First-principles data

Formula, Symmetry, Functional, Average distance between Pb and its 4 nearest neighbours [Å]
Cd2SnPbGe2P2As2, P1, r2SCAN, 2.818